CaCdCoAs2 (I-4m2) / r2SCAN / magnetization M: 0.00 μB/atom
fcc Ni, face-centered cubic starting structure / PBE / magnetization M: 0.66 μB/atom [measured: saturation moment per atom = 0.606 μB (extrapolated to 0 K)]
MnWPAs (P3m1) / WC (remark: not the ground state) / magnetization M: 0.46 μB/atom
Co3GeSi2 (Cmmm), +2% (010) biaxial strain / vdW-DF / magnetization M: 0.29 μB/atom
Mn2Ni (I4/mmm) / WC (remark: not the ground state) / magnetization M: 0.75 μB/atom
Ta2NbCo8Al (P3m1) / PBE / magnetization M: 0.25 μB/atom
Mn3SnN (R-3m), +1.6% (0001) biaxial strain / LDA / magnetization M: 0.00 μB/atom [measured: unstrained Mn3SnN (perovskite, Pm-3m): saturation moment per atom = 0.396 μB (ferromagnetic, per Mn atom)]
Ta4NiSi (P4/mcc) / PBE / magnetization M: 0.00 μB/atom
sidorenkite (Na3MnCPO7), ε_[001] = +2%, uniaxial / mBJ / magnetization M: 0.38 μB/atom
V2RuFe (P4/mmm) / PBE / magnetization M: 0.33 μB/atom
WTiV2O8 (P2/m), P = 4 GPa / PBE / magnetization M: 0.28 μB/atom
Sr3Fe2VO8 (P1) / PBE+U / magnetization M: 0.29 μB/atom